Crystal	Space group	Theory	E(VB) − E(VB−1) [eV]
barium zinc oxide	No. 63	r2SCAN	0.11